First-principles data

Task: estimate the r²SCAN with HSE06 band edges result for Cr on the Hf site in monoclinic hafnium(IV) oxide (remark: less sure for a partly filled d or f shell; the host's gap may be too narrow; this method missed its lab check).
Answer: charge-state transition level (2+/+) referenced to the VBM 0.77 eV, charge-state transition level (2+/+) under the CBM 4.91 eV, charge-state transition level (+/0) referenced to the VBM 1.13 eV, charge-state transition level (+/0) under the CBM 4.55 eV, charge-state transition level (0/-) referenced to the VBM 1.79 eV and charge-state transition level (0/-) under the CBM 3.89 eV